1. the hcp Ru(0001) / CsCl-type OsAl(110) junction, listed from the bottom up, matched at 10:5 surface cells, strained by up to 2.4%, close-packed rows parallel: DFT (r2SCAN) (remark: an idealized interface) Bader charge per area on the lower Ru (positive = electron loss) -2.7 e/nm², net areal Bader charge of the upper OsAl layer 2.7 e/nm²